DFT results

According to DFT (r2SCAN), a substitutionally disordered alloy of Nb0.75Gd0.25B2 (space group No. 191) has a mean nearest neighbour distances (Nb–B) of 2.50 Å and a mean nearest neighbour distances (Gd–B) of 2.55 Å. According to DFT (r2SCAN), a dilute Si solute in Ta4C3N (space group Pm-3m) (remark: it replaces Ta; with a chemical potential of -1.38 eV for the replaced atom) has a heat of solution from its element of 1.54 eV. At the DFT (r2SCAN) level, a (001)-oriented surface of Ag2 Si2 Sm1 (space group No. 139) (terminated by half a layer of Ag over Si) shows an outer atoms move out from slab middle (Ag) of -0.43 Å. According to DFT (r2SCAN), alpha-copper(II) arsenate (space group No. 14) has an energy above hull of 0.0 meV/atom, a cohesive energy of 4.17 eV/atom and a density of 5.24 g/cm³. Measurements on it find a density of 5.18 g/cm³ (lammerite). According to DFT (r2SCAN), a substitutionally disordered alloy of GdAl0.625Ga0.375O3 (space group No. 62) has a volume of 11 Å³ per atom. At the hybrid DFT (HSE06) level, a substitutionally disordered alloy of Mo0.625W0.375O3 (space group No. 14) shows a calculated band gap of 2.8 eV. At the hybrid DFT (HSE06) level, Si on the La site paired with the O self-interstitial (Si_La–O_i) in hexagonal lanthanum oxide shows a metastable transition level above valence band (+1/0) of 2.10 eV, a metastable transition level below conduction band (+1/0) of 3.20 eV, a metastable transition level above valence band (0/-1) of 1.24 eV and a metastable transition level below conduction band (0/-1) of 4.07 eV. At the DFT (r2SCAN) level, a (110)-oriented surface of Fe2 N1 Ni1 Pd1 (space group No. 123) (terminated by half a layer of Fe over NiPdN) shows a work function of 4.4 eV.